First-principles data

r2SCAN+U gives W2(HPO4)3(PO4) (No. 1) a total magnetic moment per atom of 0.12 μB per atom. r2SCAN+rVV10 gives Rb2EuCdBi2 (P-4m2) a total magnetic moment per atom of 0.00 μB per atom.